a free-standing (110) film of 8 cation layers cut from tetragonal (P42/nmc) ZrO2, indexed on a 3.6 × 3.6 × 5.2 Å cell, with 2 H2O taken up on each face per 26 Å² cell by PBEsol on r2SCAN+rVV10 geometries (remark: the same calculation in r2SCAN+rVV10 missed its lab check; the bare film is only metastable) → total-energy change on adsorption per H$_2$O added to the pristine slab (negative if stabilizing) -1.678 eV
a free-standing (100) film of 6 cation layers cut from antipolar orthorhombic (Pbca) Hf0.5Zr0.5O2, indexed on a 10.0 × 5.2 × 5.1 Å cell, Hf and Zr in alternate planes, with 2 HCl taken up on each face per 27 Å² cell by r2SCAN on r2SCAN+rVV10 geometries (remark: not checked against measurements; the bare film is only metastable) → total-energy change on adsorption per HCl added to the pristine slab (negative if stabilizing) -1.825 eV
slab model of the orthorhombic Pca21 HfO$_2$ (101) surface (free-standing, 8 cation layers), polar axis: c, biaxial strain: +3%, adsorbates per 39 Å² cell: 1 OH⁻ (positive face) + 1 H⁺ (negative face) by PBEsol on r2SCAN+rVV10 geometries (remark: not checked against measurements; the bare film is only metastable) → reaction energy relative to the bare film per pair of charges added to the surfaces, with uptake of H$_2$O (negative if favorable) -2.549 eV
free-standing wurtzite (P6_3mc) ZnO(0001) slab with 6 cation layers, 2×2 periodicity, ion pairs adsorbed at 4 per 36 Å², NH$_2$⁻ on the positive side and H⁺ on the negative side by r2SCAN on r2SCAN+rVV10 geometries (remark: not checked against measurements; includes the effect of the field from its faces' net charge; the bare film is only metastable) → reaction energy relative to the bare film per pair of charges added to the surfaces, with uptake of NH$_3$ (negative if favorable) -0.867 eV